Calculated properties

[r²SCAN] TiSnS3Se (space group P3m1, no. 156), neutral S vacancy (V_{S}) (site 2 of 3), referenced to the elemental phases, 24 atoms per supercell, biaxial ε∥ = +1.6% in (0001) (remark: doubtful: it includes the strain energy of another functional's geometry): defect formation energy = 2.6 eV
[PBE+D3] In4Se3S (space group P3m1), neutral S vacancy, 32-atom cell, from the pure elements (remark: doubtful: it includes the strain energy of another functional's geometry): defect formation energy = 2.7 eV